orthorhombic B₆Nb₃Ti₂ in Cmmm, No. 65 by the RPA on the rivals' mixture (on r²SCAN's orbitals) → energy relative to the competing phase assemblage in the random-phase approximation 19 meV atom⁻¹
orthorhombic BaCuSn₂ in Cmcm, No. 63 by the RPA on the rivals' mixture (on r²SCAN's orbitals) → energy relative to the competing phase assemblage in the random-phase approximation -10 meV atom⁻¹